Relaxed structures from a DFT study of As on In's site in InP (F-43m)

They can include metastable forms, forms that only their symmetry keeps from distorting, and reference structures, such as a clean host or a free molecule. Many lattices were held, and may come from another functional. Learned potentials proposed many of the starting structures, and made any amorphous part.

A supercell with the defect (1 As, 107 In and 108 P atoms, charge +1, net moment 1 μB), relaxed in HSE06:
216
Lattice="0 0 17.7201 0 17.7203 0 -17.7203 0 0" pbc="T T T"
In -8.857 2.954 0
In -2.951 2.952 0.003
In -11.812 5.909 0
In -5.907 5.904 0.001
In -14.769 8.86 0.003
In -8.862 8.858 0
In -11.814 11.816 0.002
In -0.032 11.814 0
In -2.949 14.731 0.006
In -14.768 14.8 0
In -17.685 17.715 0.006
In -5.906 17.718 0.003
P -16.244 1.489 1.476
P -10.335 1.476 1.477
P -4.408 1.453 1.479
P -13.289 4.431 1.476
P -7.379 4.424 1.478
P -1.476 4.433 1.474
P -16.244 7.382 1.475
P -10.34 7.389 1.479
P -4.431 7.385 1.476
P -7.385 10.334 1.477
P -1.476 10.324 1.476
P -13.31 10.354 1.477
P -16.301 13.349 1.521
P -10.333 13.289 1.474
P -4.444 13.289 1.476
P -13.278 16.245 1.475
P -7.388 16.246 1.475
P -1.412 16.18 1.538
In -14.766 0.002 2.921
In -2.958 11.811 2.922
In -8.861 0.002 2.953
In -11.818 2.947 2.953
In -5.897 2.943 2.954
In 0 2.969 2.954
In -14.765 5.907 2.953
In -8.86 5.906 2.954
In -2.955 5.908 2.953
In 0 8.847 2.953
In -11.822 8.869 2.954
In -5.902 8.865 2.953
In -14.774 11.82 2.982
In -8.861 11.811 2.954
In -11.798 14.768 2.952
In -5.923 14.767 2.953
As 0.001 14.765 2.955
In -2.947 17.713 2.989
P -13.306 1.46 4.429
P -7.385 1.476 4.429
P -1.473 1.487 4.43
P -16.244 4.433 4.432
P -10.339 4.426 4.428
P -4.431 4.43 4.429
P -13.29 7.386 4.429
P -7.382 7.389 4.428
P -1.476 7.383 4.431
P -16.247 10.327 4.428
P -10.336 10.335 4.429
P -4.416 10.349 4.43
P -13.281 13.293 4.428
P -7.388 13.289 4.432
P -1.434 13.342 4.373
P -16.297 16.201 4.372
P -10.333 16.246 4.432
P -4.443 16.244 4.43
In -5.915 0.007 5.914
In -0.029 -0.001 5.905
In -14.769 2.954 5.905
In -8.862 2.955 5.907
In -2.96 2.962 5.915
In -11.812 5.906 5.907
In -5.909 5.909 5.908
In 0 5.907 5.909
In -14.761 8.854 5.912
In -8.859 8.859 5.907
In -2.952 8.859 5.905
In -17.694 11.819 5.901
In -11.806 11.807 5.913
In -5.908 11.815 5.906
In -14.772 14.74 5.901
In -8.861 14.767 5.909
In -2.955 14.795 5.905
In -11.814 17.718 5.905
P -16.246 1.459 7.369
P -10.338 1.473 7.383
P -4.431 1.476 7.386
P -13.292 4.428 7.383
P -7.385 4.43 7.385
P -1.474 4.431 7.386
P -16.246 7.385 7.385
P -10.335 7.384 7.384
P -4.428 7.387 7.383
P -13.29 10.335 7.386
P -7.383 10.338 7.383
P -1.474 10.353 7.367
P -16.247 13.292 7.392
P -10.336 13.292 7.385
P -4.414 13.291 7.37
P -13.309 16.244 7.367
P -7.385 16.244 7.386
P -1.475 16.243 7.393
In -8.862 0 8.862
In -2.959 0.006 8.867
In 0 2.947 8.853
In -11.814 2.953 8.86
In -5.909 2.956 8.863
In -14.767 5.906 8.861
In -8.86 5.907 8.861
In -2.953 5.908 8.862
In -11.811 8.858 8.863
In -5.907 8.86 8.86
In 0.001 8.868 8.852
In -14.762 11.809 8.866
In -8.859 11.814 8.861
In -2.952 11.815 8.861
In -11.821 14.767 8.852
In -5.901 14.767 8.855
In 0 14.767 8.873
In -14.769 17.718 8.86
P -13.292 1.473 10.333
P -7.384 1.474 10.337
P -1.474 1.476 10.335
P -16.247 4.426 10.331
P -10.336 4.429 10.335
P -4.428 4.43 10.336
P -13.291 7.385 10.336
P -7.384 7.385 10.335
P -1.473 7.389 10.332
P -16.246 10.336 10.335
P -10.336 10.337 10.336
P -4.428 10.337 10.333
P -13.29 13.292 10.334
P -7.382 13.293 10.331
P -1.476 13.289 10.337
P -16.244 16.246 10.338
P -10.34 16.242 10.331
P -4.43 16.244 10.335
In -11.812 0 11.812
In -5.907 -0.001 11.816
In 0 0.002 11.812
In -14.767 2.955 11.811
In -8.86 2.954 11.814
In -2.952 2.953 11.816
In -11.812 5.908 11.813
In -5.908 5.907 11.813
In 0.001 5.906 11.815
In -14.767 8.859 11.815
In -8.86 8.859 11.813
In -2.954 8.858 11.812
In -11.813 11.814 11.814
In -5.909 11.813 11.811
In 0 11.811 11.813
In -14.765 14.767 11.813
In -8.86 14.766 11.815
In -2.955 14.768 11.812
P -16.246 1.476 13.289
P -10.334 1.474 13.29
P -4.427 1.472 13.294
P -13.291 4.431 13.29
P -7.384 4.429 13.291
P -1.472 4.424 13.296
P -16.247 7.39 13.294
P -10.336 7.386 13.291
P -4.429 7.384 13.29
P -13.293 10.337 13.293
P -7.386 10.336 13.29
P -1.474 10.334 13.289
P -16.244 13.289 13.287
P -10.34 13.293 13.294
P -4.431 13.292 13.289
P -13.289 16.244 13.289
P -7.379 16.242 13.296
P -1.476 16.247 13.287
In -14.758 0.008 14.757
In -8.857 0 14.766
In 0.001 2.944 14.776
In -11.809 2.956 14.764
In -5.906 2.952 14.768
In -14.767 5.91 14.766
In -8.86 5.906 14.766
In -2.953 5.904 14.766
In -11.814 8.861 14.767
In -5.909 8.857 14.764
In 0 8.867 14.773
In -14.769 11.816 14.767
In -8.862 11.814 14.765
In -2.961 11.805 14.757
In -11.82 14.768 14.774
In -5.898 14.767 14.776
In 0 14.766 14.751
In -2.95 17.717 14.768
P -13.289 1.477 16.244
P -7.38 1.472 16.248
P -16.246 4.431 16.244
P -10.334 4.43 16.247
P -4.427 4.426 16.248
P -13.292 7.388 16.248
P -7.385 7.383 16.246
P -1.474 7.384 16.243
P -10.339 10.338 16.247
P -4.432 10.334 16.244
P -7.386 13.291 16.244
P -1.474 13.29 16.232
P -16.245 16.244 16.231
P -10.335 16.244 16.244
P -1.472 1.455 16.266
P -16.246 10.352 16.261
P -13.307 13.292 16.262
P -4.409 16.242 16.266
In -11.805 0.007 17.713
In -14.759 2.963 17.712
In 0 5.908 17.718
In -2.96 8.851 17.713
In -5.917 11.805 17.712
In -8.861 14.767 17.718
